Task: estimate the LAK result for a neutral In-on-Al antisite (site 2 of 7) in InAl7P6As2 (Cm) (32-atom cell, from the pure elements) (remark: doubtful: it includes the strain energy of another functional's geometry).
Answer: ΔEf 0.75 eV

Task: estimate the PBEsol result for a neutral Nb vacancy in ZrTa2NbN4 (P-6m2) (32-atom cell, from the pure elements).
Answer: ΔEf 2.41 eV